Measurements on bulk PdTl2 (C16, I4/mcm) find a band gap of 0 eV (a metal, no gap). According to SG4, a (101)-oriented surface of PdTl₂ (I4/mcm) (t_film = 6.5 Å) has a computed band gap of 0.00 eV.
At the HSE06 level, a (001) thin film of La₃Ag₂Al₄ (film thickness ~8 Å, plane indexed on the ordered lattice, Mg replacing the outermost Al atoms) shows a computed band gap of 0.00 eV.